compound & symmetry & method & remark & transverse sound velocity v$_t$ of the polycrystalline aggregate [km s⁻¹] & elastic Debye temperature θ$_D$ [K] \\
\hline
ZrTi$_3$Co$_4$Ni$_4$Zn$_4$ & I222 & SevenNet-0 (machine-learned potential) & doubtful: it relaxed to a cell whose proportions differ from the given one's by over 8% & 1.847 & 266.6 \\